In3Ag (I4/mmm) was studied in PBE (remark: doubtful: the cell and its end members may not have kept one structure), where its enthalpy of mixing ΔH_mix with respect to pure I4/mmm indium and I4/mmm silver equals 44.53 meV per atom.
Within revPBE, AgIn (P4/mmm, No. 123) (remark: doubtful: it includes the strain energy of another functional's geometry) is found to have an enthalpy of mixing ΔH_mix with respect to pure I4/mmm indium and I4/mmm silver of 19.04 meV per atom.